Relaxed structures from a DFT study of an O vacancy near the interface of amorphous Al2O3 on SnO(001)

They can include metastable forms and reference structures, such as a clean host or a free molecule. Learned potentials proposed many of the starting structures, and made any amorphous part.

A reaction's end (Al50HO122Sn48, charge +1), relaxed in r2SCAN+rVV10:
221
Lattice="10.7281 0 0 0 10.7281 0 0 0 28.4067" pbc="T T T"
Sn 1.769 2.034 1.732
Sn 7.106 1.969 1.689
Sn 4.541 4.622 1.684
Sn 9.966 4.738 1.662
Sn 7.165 7.379 1.662
Sn 9.719 10.126 1.681
Sn 1.835 7.447 1.869
Sn 4.311 9.999 1.896
O 8.563 3.372 2.713
O 3.237 6.031 2.816
O 5.925 5.955 2.823
O 8.61 6.059 2.798
O 0.364 8.808 2.835
O 5.678 0.589 2.862
O 0.326 0.749 2.852
O 3.199 3.341 2.917
O 5.878 3.269 2.936
O 0.506 3.431 2.945
O 0.573 6.121 2.923
O 5.728 8.633 2.851
O 8.418 8.744 2.882
O 2.988 0.666 2.986
O 8.348 0.71 2.959
O 3.046 8.689 3.16
Sn 9.786 2.074 4.002
Sn 1.876 4.702 4.046
Sn 7.264 4.665 3.952
Sn 9.818 7.416 3.998
Sn 7.076 10.034 4.035
Sn 4.46 1.994 4.069
Sn 4.539 7.27 4.06
Sn 1.621 10.116 4.102
Sn 1.791 1.94 6.527
Sn 7.15 1.921 6.519
Sn 4.576 4.581 6.523
Sn 9.941 4.635 6.509
Sn 1.837 7.305 6.522
Sn 7.2 7.291 6.517
Sn 4.406 9.946 6.528
Sn 9.766 9.994 6.522
O 0.379 0.611 7.646
O 5.74 0.552 7.637
O 8.575 3.28 7.609
O 3.246 5.933 7.635
O 5.78 8.602 7.641
O 0.41 8.657 7.622
O 3.054 0.569 7.697
O 8.417 0.602 7.726
O 3.209 3.25 7.656
O 5.891 3.237 7.745
O 0.52 3.294 7.722
O 5.933 5.919 7.687
O 0.571 5.976 7.706
O 8.61 5.965 7.652
O 8.464 8.641 7.727
O 3.103 8.611 7.763
Sn 4.476 1.893 8.819
Sn 9.835 1.941 8.801
Sn 1.897 4.612 8.809
Sn 7.266 4.598 8.804
Sn 4.523 7.256 8.812
Sn 9.884 7.302 8.809
Sn 1.725 9.971 8.813
Sn 7.089 9.962 8.818
Sn 9.971 4.471 11.24
Sn 1.823 1.799 11.264
Sn 7.149 1.842 11.336
Sn 4.666 4.502 11.294
Sn 1.947 7.216 11.279
Sn 7.165 7.235 11.294
Sn 9.765 9.95 11.271
Sn 4.417 9.874 11.367
O 0.419 8.55 12.342
O 0.362 0.519 12.383
O 3.275 3.134 12.352
O 8.616 3.189 12.4
O 3.312 5.829 12.404
O 0.641 5.869 12.434
O 8.669 5.874 12.356
O 3.043 0.48 12.525
O 5.735 0.499 12.483
O 8.404 0.493 12.513
O 0.576 3.177 12.465
O 6 5.857 12.489
O 5.807 8.555 12.479
O 5.931 3.182 12.594
O 3.112 8.513 12.611
O 8.491 8.535 12.562
Sn 9.926 7.194 13.338
Sn 1.988 4.457 13.495
Sn 9.873 1.861 13.616
Sn 7.317 4.526 13.63
Sn 1.709 9.903 13.643
Sn 4.474 1.839 13.667
Sn 4.549 7.165 13.688
Sn 7.098 9.904 13.657
O 10.481 4.59 15.529
Al 10.437 6.549 15.846
O 1.526 6.25 16.088
Al 1.406 4.488 16.382
O 3.139 8.793 16.454
O 0.156 8.211 16.645
O 9.008 6.069 16.934
O 2.631 3.498 16.996
Al 9.52 4.369 16.984
Al 1.92 7.715 16.957
O 0.631 1.588 17.237
O 8.939 0.058 17.349
O 8.624 2.963 17.505
Al 9.925 9.298 17.603
Al 3.945 9.8 17.581
O 5.811 3.973 17.715
Al 9.756 1.575 17.777
Al 2.241 2.018 17.771
O 3.457 0.723 17.901
O 0.283 4.585 17.966
O 8.376 8.521 17.953
O 5.728 9.39 18.001
Al 7.405 10.175 18.21
Al 6.985 2.922 18.401
Al 8.414 6.837 18.4
O 4.38 6.702 18.503
O 1.682 7.129 18.692
O 6.78 1.169 18.786
O 6.806 6.576 18.919
Al 5.59 7.872 18.979
Al 5.761 5.084 19.057
O 3.147 9.345 19.11
Al 0.518 5.783 19.217
O 0.056 9.533 19.168
O 9.696 1.433 19.541
O 2.224 1.988 19.647
O 9.554 6.187 19.633
Al 3.249 6.183 19.709
Al 3.071 0.331 19.804
O 7.081 3.997 19.853
Al 1.689 8.677 19.909
O 7.916 10.058 19.989
O 1.863 5.064 20.187
Al 9.683 10.466 20.228
O 4.551 5.135 20.444
Al 6.443 0.721 20.539
O 4.591 0.592 20.677
O 5.753 8.387 20.697
Al 2.118 3.335 20.797
O 0.592 7.619 20.914
O 2.99 7.385 21.033
Al 10.02 2.164 21.082
O 1.954 10.084 21.079
H 10.452 8.041 21.191
Al 9.125 6.476 21.418
O 6.269 2.221 21.517
Al 7.398 8.875 21.537
O 0.609 3.147 21.621
Al 7.194 3.803 21.647
O 10.103 0.5 21.774
O 3.559 3.164 21.804
O 8.861 3.194 21.86
O 7.686 5.618 21.946
Al 4.495 7.948 21.902
Al 4.61 1.787 22.011
Al 1.46 6.485 22.133
O 6.936 10.579 22.082
Al 4.298 4.838 22.252
O 10.53 5.642 22.289
O 4.936 6.491 22.736
Al 2.123 9.514 22.746
O 2.576 5.283 22.906
Al 10.128 3.933 22.986
O 3.881 9.232 22.954
O 5.907 4.267 23.065
O 6.929 8.171 23.108
Al 6.64 6.293 23.215
O 1.526 7.875 23.285
Al 10.508 0.595 23.526
Al 7.377 0.587 23.602
O 4.365 1.07 23.586
O 1.358 10.625 23.837
O 10.493 2.308 23.923
O 7.274 2.253 24.122
O 8.96 10.672 24.087
O 9.093 4.419 24.356
Al 4.652 9.957 24.394
Al 5.818 3.32 24.717
O 3.943 3.648 24.698
Al 2.62 4.814 24.659
O 6.409 10.371 24.809
O 7.094 6.586 24.892
Al 6.92 8.409 24.92
Al 1.436 7.454 24.99
Al 3.702 1.806 25.137
O 1.024 4.29 25.181
O 5.118 8.376 25.26
Al 8.357 2.961 25.443
O 2.867 6.421 25.435
O 10.654 6.712 25.482
Al 0.459 2.525 25.595
O 2.067 1.826 25.74
Al 10.052 5.022 25.737
O 3.578 10.597 25.66
O 5.277 2.001 25.909
O 6.955 3.997 25.922
O 1.386 8.919 25.856
Al 9.086 10.576 25.889
Al 1.663 10.723 25.861
O 10.67 0.589 25.965
O 8.458 8.842 26.011
Al 4.3 7.191 26.331
Al 6.315 0.71 26.436
O 8.014 1.163 26.396
Al 7.032 5.676 26.402
O 9.821 3.307 26.458
Al 9.571 7.539 26.697
O 8.748 5.957 26.877
O 5.512 6.195 27.032
O 3.399 8.231 27.446
Al 3.868 9.981 27.447
O 5.534 10.445 27.574
Al 1.573 8.678 27.657
O 2.109 10.402 27.725
O 10.645 8.138 27.915

A reaction's end (Al50HO122Sn48, charge +1), relaxed in r2SCAN+rVV10:
221
Lattice="10.7281 0 0 0 10.7281 0 0 0 28.4067" pbc="T T T"
Sn 1.773 2.022 1.721
Sn 7.111 1.955 1.681
Sn 4.548 4.611 1.674
Sn 9.968 4.717 1.65
Sn 7.165 7.363 1.651
Sn 9.715 10.109 1.668
Sn 1.832 7.428 1.849
Sn 4.309 9.993 1.89
O 8.57 3.352 2.706
O 0.328 0.73 2.832
O 5.928 5.945 2.817
O 3.239 6.02 2.8
O 8.611 6.041 2.782
O 5.722 8.624 2.832
O 0.36 8.787 2.815
O 5.679 0.579 2.851
O 3.207 3.33 2.901
O 5.884 3.259 2.924
O 0.512 3.412 2.934
O 0.576 6.101 2.906
O 8.414 8.724 2.87
O 2.99 0.655 2.979
O 8.35 0.692 2.951
O 3.044 8.678 3.133
Sn 7.269 4.651 3.944
Sn 9.792 2.054 3.993
Sn 1.881 4.688 4.033
Sn 4.537 7.26 4.046
Sn 9.82 7.397 3.984
Sn 7.075 10.018 4.025
Sn 4.464 1.985 4.061
Sn 1.618 10.098 4.086
Sn 1.793 1.918 6.517
Sn 7.153 1.901 6.509
Sn 4.582 4.565 6.513
Sn 9.946 4.608 6.5
Sn 1.84 7.283 6.512
Sn 7.204 7.27 6.506
Sn 4.406 9.93 6.517
Sn 9.766 9.968 6.512
O 5.74 0.537 7.625
O 0.379 0.584 7.631
O 3.214 3.232 7.638
O 8.58 3.254 7.598
O 3.252 5.916 7.624
O 8.615 5.939 7.635
O 0.411 8.63 7.611
O 5.781 8.586 7.624
O 3.055 0.551 7.689
O 8.417 0.576 7.711
O 5.896 3.221 7.732
O 0.525 3.266 7.714
O 0.577 5.948 7.692
O 5.939 5.903 7.678
O 3.105 8.594 7.748
O 8.466 8.615 7.719
Sn 4.479 1.877 8.808
Sn 9.838 1.913 8.792
Sn 1.903 4.589 8.799
Sn 7.273 4.577 8.795
Sn 4.527 7.24 8.802
Sn 9.888 7.274 8.799
Sn 1.726 9.947 8.804
Sn 7.089 9.94 8.807
Sn 9.988 4.434 11.237
Sn 1.822 1.772 11.257
Sn 7.155 1.817 11.324
Sn 4.671 4.484 11.278
Sn 1.954 7.18 11.272
Sn 7.177 7.211 11.287
Sn 9.766 9.911 11.268
Sn 4.418 9.854 11.354
O 3.284 3.108 12.319
O 8.682 5.837 12.342
O 0.424 8.51 12.338
O 0.362 0.478 12.377
O 8.623 3.153 12.392
O 0.653 5.828 12.428
O 3.327 5.81 12.392
O 3.041 0.457 12.517
O 5.733 0.481 12.471
O 8.402 0.458 12.496
O 0.581 3.136 12.472
O 6.012 5.84 12.481
O 5.813 8.537 12.46
O 5.937 3.165 12.575
O 3.118 8.492 12.594
O 8.498 8.496 12.567
Sn 9.937 7.151 13.335
Sn 2.006 4.422 13.509
Sn 4.475 1.822 13.647
Sn 9.876 1.825 13.611
Sn 7.323 4.498 13.619
Sn 1.713 9.871 13.631
Sn 7.098 9.878 13.648
Sn 4.558 7.143 13.672
O 10.55 4.537 15.601
Al 10.465 6.497 15.84
O 1.577 6.244 16.047
Al 1.443 4.519 16.504
O 3.166 8.812 16.478
O 0.17 8.168 16.631
O 8.985 6.024 16.881
Al 1.95 7.707 16.929
O 2.677 3.535 17.11
Al 9.581 4.362 17.06
O 0.651 1.64 17.241
O 8.964 0.032 17.41
O 8.673 2.951 17.575
Al 9.931 9.243 17.593
Al 3.942 9.801 17.638
O 5.85 3.931 17.749
Al 9.791 1.549 17.805
Al 2.255 2.032 17.82
O 8.367 8.476 17.873
O 3.444 0.718 17.959
O 0.317 4.703 18.037
O 5.745 9.41 18.057
Al 8.379 6.796 18.333
Al 7.46 10.114 18.308
Al 7.047 2.922 18.454
O 4.4 6.668 18.489
O 1.761 7.111 18.644
O 6.852 1.145 18.92
O 6.795 6.589 18.936
Al 5.572 7.867 18.978
Al 5.771 5.081 19.061
O 0.099 9.455 19.141
O 3.142 9.323 19.164
Al 0.514 5.923 19.337
O 9.752 1.38 19.566
O 9.451 6.141 19.584
O 2.171 1.959 19.691
Al 3.251 6.154 19.683
Al 2.984 0.292 19.837
O 7.111 4.014 19.883
Al 1.649 8.545 19.937
O 8.108 9.826 20.029
O 1.891 5.038 20.193
Al 9.805 10.418 20.235
O 4.578 5.144 20.452
Al 6.262 0.911 20.586
O 4.476 0.654 20.744
O 5.735 8.439 20.691
Al 2.066 3.342 20.8
O 0.514 7.283 20.77
O 2.99 7.386 21.009
Al 9.985 2.126 21.114
O 1.842 10.007 21.079
Al 9.365 6.47 21.376
H 8.854 8.081 21.525
Al 7.293 9.014 21.503
O 6.118 2.365 21.566
O 0.565 3.125 21.632
Al 7.202 3.889 21.676
O 10.101 0.461 21.808
O 3.482 3.24 21.846
O 8.815 3.149 21.897
O 7.808 5.719 21.928
Al 4.455 7.987 21.878
O 6.921 10.721 21.998
Al 4.483 1.859 22.076
Al 1.452 6.457 22.092
Al 4.307 4.904 22.253
O 10.567 5.566 22.384
O 4.983 6.563 22.698
Al 2.07 9.508 22.75
O 2.614 5.353 22.929
O 3.839 9.261 22.942
Al 10.105 3.9 23.014
O 5.949 4.387 23.092
O 6.979 8.268 23.074
Al 6.696 6.351 23.168
O 1.456 7.879 23.23
Al 7.35 0.646 23.586
Al 10.496 0.595 23.565
O 4.3 1.091 23.62
O 1.357 10.642 23.848
O 10.487 2.309 23.943
O 7.234 2.295 24.132
O 8.915 10.7 24.08
O 9.065 4.406 24.376
Al 4.606 9.99 24.393
Al 5.806 3.378 24.734
O 3.938 3.675 24.699
Al 2.611 4.843 24.657
O 6.374 10.416 24.773
O 7.112 6.649 24.857
Al 1.405 7.465 24.948
Al 6.907 8.462 24.892
Al 3.685 1.839 25.178
O 1.016 4.308 25.185
O 5.103 8.408 25.221
O 2.843 6.455 25.424
Al 8.333 2.984 25.469
O 10.625 6.732 25.453
Al 0.449 2.55 25.61
Al 10.036 5.041 25.735
O 3.564 10.624 25.687
O 2.048 1.845 25.774
O 1.391 8.923 25.831
Al 1.653 0.004 25.869
O 10.649 0.586 25.939
O 5.263 2.044 25.929
O 6.942 4.036 25.941
Al 9.055 10.599 25.887
O 8.435 8.875 26.004
Al 4.283 7.227 26.299
Al 6.292 0.739 26.43
O 7.992 1.194 26.391
Al 7.027 5.727 26.369
O 9.812 3.325 26.474
Al 9.554 7.564 26.676
O 8.736 5.985 26.865
O 5.5 6.233 26.984
O 3.396 8.249 27.437
Al 3.857 9.999 27.469
Al 1.568 8.672 27.635
O 5.531 10.452 27.559
O 2.083 10.4 27.726
O 10.637 8.149 27.889

A reaction's end (Al50HO122Sn48, charge +1), relaxed in r2SCAN+rVV10:
221
Lattice="10.7281 0 0 0 10.7281 0 0 0 28.4067" pbc="T T T"
Sn 1.757 2.028 1.725
Sn 7.095 1.962 1.685
Sn 4.537 4.619 1.683
Sn 9.962 4.724 1.657
Sn 7.162 7.368 1.659
Sn 9.706 10.114 1.674
Sn 1.831 7.435 1.857
Sn 4.298 10 1.89
O 8.555 3.357 2.701
O 0.311 0.736 2.838
O 3.237 6.027 2.812
O 5.925 5.952 2.822
O 8.609 6.046 2.789
O 5.716 8.63 2.828
O 0.356 8.793 2.818
O 5.662 0.586 2.855
O 8.334 0.696 2.946
O 3.191 3.336 2.901
O 5.87 3.266 2.93
O 0.498 3.418 2.941
O 0.573 6.107 2.911
O 8.408 8.73 2.877
O 2.974 0.661 2.976
O 3.041 8.688 3.14
Sn 9.775 2.061 3.996
Sn 1.87 4.693 4.042
Sn 7.261 4.656 3.95
Sn 9.816 7.404 3.992
Sn 7.064 10.024 4.028
Sn 4.448 1.99 4.065
Sn 4.534 7.27 4.053
Sn 1.609 10.105 4.092
Sn 1.781 1.927 6.525
Sn 7.14 1.909 6.518
Sn 4.575 4.572 6.522
Sn 9.939 4.619 6.509
Sn 1.833 7.292 6.521
Sn 7.196 7.279 6.515
Sn 4.395 9.937 6.526
Sn 9.754 9.979 6.521
O 5.727 0.544 7.631
O 0.366 0.595 7.638
O 3.204 3.239 7.642
O 8.57 3.264 7.601
O 3.246 5.924 7.63
O 8.609 5.95 7.644
O 0.402 8.64 7.613
O 5.772 8.593 7.629
O 3.041 0.558 7.694
O 8.404 0.586 7.719
O 5.886 3.228 7.741
O 0.515 3.277 7.721
O 5.933 5.91 7.684
O 0.571 5.959 7.699
O 8.457 8.626 7.726
O 3.096 8.601 7.757
Sn 4.466 1.884 8.818
Sn 9.826 1.925 8.801
Sn 1.895 4.598 8.808
Sn 7.264 4.585 8.804
Sn 4.519 7.248 8.811
Sn 9.88 7.286 8.808
Sn 7.077 9.949 8.816
Sn 1.714 9.957 8.813
Sn 9.98 4.45 11.248
Sn 1.814 1.785 11.27
Sn 7.143 1.83 11.341
Sn 4.664 4.491 11.297
Sn 1.948 7.191 11.286
Sn 7.167 7.221 11.3
Sn 9.753 9.929 11.277
Sn 4.405 9.861 11.372
O 3.276 3.115 12.335
O 8.676 5.855 12.35
O 0.414 8.527 12.337
O 0.348 0.497 12.383
O 8.615 3.169 12.398
O 0.646 5.844 12.437
O 3.321 5.818 12.404
O 3.028 0.465 12.529
O 5.721 0.489 12.484
O 8.389 0.473 12.511
O 0.573 3.153 12.479
O 6.006 5.847 12.492
O 5.803 8.545 12.474
O 5.929 3.172 12.596
O 3.107 8.5 12.613
O 8.486 8.514 12.573
Sn 9.929 7.17 13.343
Sn 1.995 4.435 13.524
Sn 9.868 1.843 13.623
Sn 7.318 4.511 13.635
Sn 1.698 9.883 13.645
Sn 4.464 1.83 13.664
Sn 4.548 7.151 13.691
Sn 7.087 9.889 13.659
O 10.531 4.571 15.61
Al 10.456 6.529 15.848
O 1.563 6.263 16.05
O 3.145 8.825 16.444
Al 1.422 4.538 16.522
O 0.16 8.2 16.64
O 8.983 6.079 16.891
Al 1.939 7.725 16.931
O 2.666 3.562 17.123
Al 9.56 4.408 17.072
O 0.649 1.669 17.244
O 8.961 0.076 17.34
O 8.659 2.985 17.546
Al 9.921 9.292 17.586
Al 3.922 9.812 17.606
O 5.831 4.004 17.678
Al 9.78 1.586 17.791
Al 2.255 2.049 17.822
O 3.44 0.73 17.934
O 8.354 8.544 17.914
O 0.304 4.718 18.048
O 5.717 9.424 18.018
Al 7.409 10.2 18.183
Al 6.998 2.954 18.375
Al 8.387 6.852 18.353
O 4.397 6.698 18.478
O 1.758 7.121 18.642
O 6.781 1.201 18.771
O 6.79 6.619 18.898
Al 5.76 5.125 19.012
Al 5.575 7.896 18.971
O 3.122 9.331 19.133
O 0.05 9.487 19.154
Al 0.506 5.934 19.355
O 9.75 1.395 19.551
O 9.455 6.169 19.583
O 2.205 1.964 19.697
Al 3.243 6.175 19.663
Al 3.033 0.299 19.826
O 7.087 4.034 19.816
Al 1.627 8.58 19.926
O 7.926 10.091 19.961
O 1.901 5.043 20.196
Al 9.723 10.423 20.245
O 4.587 5.177 20.432
Al 6.419 0.773 20.517
O 4.568 0.61 20.684
O 5.765 8.417 20.711
Al 2.127 3.344 20.812
O 0.535 7.315 20.759
O 3.005 7.38 21.01
Al 10.059 2.14 21.087
O 1.881 10.018 21.08
Al 9.325 6.641 21.362
Al 7.426 8.937 21.395
O 6.267 2.27 21.504
Al 7.262 3.85 21.578
O 0.637 3.118 21.672
O 10.092 0.482 21.795
O 3.589 3.208 21.808
O 8.879 3.169 21.84
O 7.821 5.674 21.933
Al 4.463 7.96 21.858
Al 4.61 1.814 22.005
Al 1.453 6.452 22.072
O 6.894 10.587 22.057
Al 4.332 4.897 22.215
O 10.557 5.606 22.352
O 5.065 6.571 22.712
Al 2.086 9.494 22.742
O 2.648 5.335 22.896
O 3.863 9.234 22.938
Al 10.116 3.935 22.982
O 5.963 4.329 23.074
Al 6.706 6.104 23.227
O 1.482 7.861 23.233
H 8.261 8.129 23.173
O 7.286 8.281 23.201
Al 10.49 0.581 23.54
Al 7.365 0.568 23.589
O 4.366 1.082 23.584
O 1.35 10.623 23.841
O 10.432 2.292 23.947
O 7.247 2.232 24.124
O 8.941 10.644 24.102
O 9.053 4.41 24.351
Al 4.623 9.982 24.374
Al 2.622 4.813 24.623
Al 5.813 3.304 24.724
O 3.952 3.647 24.69
O 6.39 10.362 24.81
O 7.085 6.603 24.878
Al 1.404 7.444 24.945
Al 6.885 8.424 25.048
Al 3.691 1.81 25.139
O 1.012 4.289 25.127
O 5.091 8.368 25.207
Al 8.359 2.951 25.426
O 2.84 6.42 25.415
O 10.621 6.716 25.465
Al 0.45 2.528 25.586
O 2.054 1.828 25.732
Al 10.036 5.02 25.713
O 3.568 10.603 25.657
O 1.384 8.902 25.831
O 5.26 2.001 25.926
O 6.95 3.991 25.915
Al 9.077 10.577 25.908
Al 1.655 10.713 25.852
O 10.662 0.576 25.969
O 8.433 8.841 26.06
Al 4.268 7.187 26.298
Al 6.306 0.714 26.438
O 8.005 1.167 26.398
Al 7.023 5.668 26.393
O 9.821 3.316 26.451
Al 9.564 7.526 26.714
O 8.731 5.952 26.871
O 5.503 6.215 26.992
O 3.397 8.227 27.426
Al 3.862 9.978 27.454
O 5.543 10.4 27.543
Al 1.574 8.661 27.635
O 2.097 10.388 27.709
O 10.651 8.125 27.91

A reaction's end (Al50HO122Sn48, charge +1), relaxed in r2SCAN+rVV10:
221
Lattice="10.7281 0 0 0 10.7281 0 0 0 28.4067" pbc="T T T"
Sn 9.957 4.719 1.647
Sn 7.145 7.368 1.643
Sn 1.757 2.018 1.717
Sn 7.093 1.955 1.676
Sn 4.529 4.607 1.666
Sn 9.696 10.112 1.662
Sn 1.812 7.423 1.856
Sn 4.291 9.994 1.891
O 8.556 3.356 2.695
O 5.66 0.579 2.85
O 0.31 0.728 2.83
O 5.91 5.945 2.807
O 3.221 6.016 2.794
O 8.594 6.044 2.77
O 5.703 8.624 2.828
O 0.338 8.788 2.813
O 8.33 0.696 2.948
O 3.191 3.326 2.896
O 5.869 3.259 2.92
O 0.498 3.41 2.93
O 0.558 6.099 2.915
O 8.395 8.729 2.862
O 2.971 0.653 2.977
O 3.024 8.675 3.131
Sn 7.254 4.653 3.934
Sn 9.774 2.055 3.986
Sn 1.866 4.682 4.032
Sn 4.521 7.256 4.039
Sn 9.797 7.399 3.98
Sn 7.059 10.02 4.021
Sn 4.448 1.985 4.057
Sn 1.598 10.097 4.083
Sn 1.78 1.914 6.496
Sn 7.14 1.896 6.489
Sn 4.569 4.565 6.492
Sn 9.932 4.601 6.478
Sn 1.823 7.28 6.49
Sn 7.187 7.266 6.485
Sn 4.393 9.93 6.497
Sn 9.751 9.962 6.492
O 5.728 0.535 7.606
O 0.367 0.577 7.608
O 3.202 3.232 7.614
O 8.569 3.247 7.577
O 3.236 5.916 7.601
O 8.599 5.933 7.611
O 0.395 8.623 7.591
O 5.765 8.585 7.602
O 3.042 0.55 7.669
O 8.405 0.569 7.69
O 5.884 3.219 7.707
O 0.512 3.26 7.692
O 0.562 5.942 7.669
O 5.923 5.901 7.66
O 3.09 8.593 7.721
O 8.451 8.608 7.697
Sn 4.466 1.876 8.786
Sn 9.825 1.906 8.77
Sn 1.889 4.585 8.775
Sn 7.26 4.572 8.772
Sn 4.511 7.24 8.779
Sn 9.872 7.267 8.777
Sn 1.712 9.943 8.781
Sn 7.075 9.935 8.786
Sn 1.81 1.763 11.216
Sn 9.97 4.416 11.193
Sn 4.664 4.486 11.23
Sn 1.934 7.185 11.225
Sn 9.755 9.893 11.244
Sn 7.147 1.803 11.294
Sn 7.165 7.205 11.255
Sn 4.41 9.859 11.319
O 0.355 0.464 12.343
O 3.275 3.112 12.262
O 3.314 5.819 12.334
O 8.664 5.816 12.301
O 0.409 8.495 12.318
O 5.725 0.48 12.447
O 0.569 3.123 12.428
O 8.613 3.135 12.36
O 0.635 5.816 12.367
O 5.995 5.841 12.45
O 5.8 8.537 12.422
O 8.394 0.439 12.469
O 3.032 0.462 12.483
O 5.927 3.166 12.526
O 3.105 8.498 12.543
O 8.484 8.473 12.543
Sn 9.924 7.123 13.302
Sn 1.997 4.423 13.447
Sn 4.461 1.831 13.606
Sn 9.871 1.814 13.58
Sn 7.31 4.489 13.58
Sn 4.538 7.142 13.624
Sn 1.706 9.867 13.598
Sn 7.085 9.867 13.62
O 10.588 4.495 15.596
Al 10.473 6.452 15.804
O 1.604 6.246 15.985
Al 1.504 4.529 16.439
O 3.13 8.858 16.497
O 0.155 8.122 16.562
O 2.785 3.535 16.911
O 9.028 5.953 16.887
Al 1.943 7.704 16.894
Al 9.679 4.306 17.096
O 0.798 1.572 17.157
O 9.059 0.006 17.415
Al 2.408 2.037 17.626
Al 9.993 9.199 17.586
O 8.843 2.87 17.698
Al 4.024 9.713 17.665
O 3.695 0.755 17.802
O 5.984 3.768 17.847
Al 9.993 1.459 17.868
O 0.435 4.678 18.016
O 8.425 8.423 17.957
O 5.863 9.424 18.117
Al 8.428 6.709 18.346
Al 7.6 10.108 18.353
O 4.338 7.023 18.465
Al 7.223 2.807 18.551
O 1.786 7.115 18.602
O 6.807 6.461 18.87
Al 5.721 7.854 19.022
O 0.26 9.4 19.02
O 7.05 1.05 19.084
Al 5.947 4.906 19.167
O 3.108 9.549 19.247
Al 0.563 5.898 19.35
O 2.365 2.049 19.533
Al 3.314 0.546 19.572
O 10.135 1.293 19.619
O 9.482 6.027 19.587
Al 3.32 6.243 19.622
Al 1.704 8.511 19.911
O 7.201 3.886 19.999
H 8.793 8.814 20.035
O 2.007 5.052 20.131
O 8.525 9.775 20.052
O 4.653 5.208 20.372
Al 10.469 10.387 20.442
Al 6.37 0.856 20.716
Al 2.137 3.371 20.723
O 0.57 7.208 20.728
O 5.869 8.444 20.721
O 4.575 0.696 20.765
O 3.045 7.464 20.96
Al 10.056 2.132 21.153
O 1.361 9.794 21.187
Al 9.268 6.561 21.386
O 0.658 3.143 21.59
Al 7.506 8.822 21.644
O 6.218 2.285 21.717
O 3.57 3.265 21.761
Al 7.26 3.844 21.813
O 10.113 0.554 21.943
O 8.883 3.132 21.948
Al 4.507 8.03 21.852
O 7.774 5.646 22.003
O 7.083 10.602 21.997
Al 4.529 1.887 22.124
Al 1.392 6.417 22.122
Al 4.314 4.936 22.208
O 10.519 5.574 22.398
O 4.977 6.57 22.668
Al 1.972 9.424 22.799
O 2.614 5.327 22.911
O 3.78 9.278 22.906
Al 10.12 3.923 23.062
O 5.901 4.363 23.136
Al 6.667 6.326 23.226
O 6.925 8.228 23.183
O 1.432 7.796 23.291
Al 7.372 0.614 23.599
O 4.27 1.089 23.634
Al 10.501 0.616 23.679
O 1.358 10.61 23.904
O 10.544 2.344 23.982
O 8.914 10.685 24.149
O 7.238 2.271 24.176
O 9.046 4.388 24.424
Al 4.566 9.972 24.389
O 3.909 3.642 24.731
Al 2.606 4.827 24.654
Al 5.783 3.354 24.777
O 6.341 10.405 24.774
O 7.053 6.608 24.928
Al 1.374 7.421 25.011
Al 6.858 8.432 24.971
Al 3.662 1.819 25.209
O 1.007 4.327 25.214
O 5.047 8.393 25.245
O 2.83 6.425 25.449
Al 8.318 2.962 25.523
O 10.587 6.719 25.528
Al 0.461 2.577 25.652
O 3.545 10.609 25.701
O 2.036 1.833 25.83
Al 10.002 5.032 25.786
O 10.633 0.573 25.946
O 1.369 8.895 25.868
Al 9.035 10.577 25.944
Al 1.638 10.711 25.892
O 5.242 2.019 25.956
O 6.918 4.007 25.993
O 8.387 8.857 26.068
Al 4.25 7.205 26.336
Al 6.272 0.708 26.436
O 7.972 1.174 26.442
Al 6.987 5.696 26.436
O 9.807 3.314 26.521
Al 9.509 7.55 26.74
O 8.696 5.965 26.927
O 5.462 6.219 27.046
O 3.367 8.23 27.47
Al 3.839 9.977 27.483
O 5.52 10.408 27.56
Al 1.54 8.663 27.672
O 2.065 10.387 27.747
O 10.597 8.164 27.934
